First-principles data

ZnO, N at the O position, charge 0, spin 1/2, about Cs symmetry, nucleus: Zn with 3 O at 1.96 to 1.98 Å and 1 N at 2.01 Å, 2.01 Å from the atom with the most spin by HSE06 (remark: its structure isn't quite that of the measured centre) => ⁶⁷Zn quadrupolar coupling constant CQ -10.2 MHz, asymmetry parameter of the electric-field-gradient (EFG) tensor 0.53, spin density integrated over the atom's Voronoi cell 0.045 electrons, local s-channel spin population (PAW-sphere projection) 0.001 electrons, spin-up minus spin-down p occupation in the atom's PAW sphere 0.019 electrons, integrated d spin density inside the atomic PAW sphere 0.028 electrons
monoclinic InGaZnO₄ in P2/m, Li at the Zn position, Ga and Zn ordered in rows, charge 0, spin 1/2, about C1 symmetry, nucleus: Zn with 4 O at 1.97 to 2.03 Å, 2.03 Å from the atom with the most spin by PBEsol on HSE06 geometries => ⁶⁷Zn quadrupolar coupling constant CQ 9.59 MHz, spin density integrated over the atom's Voronoi cell 0.013 electrons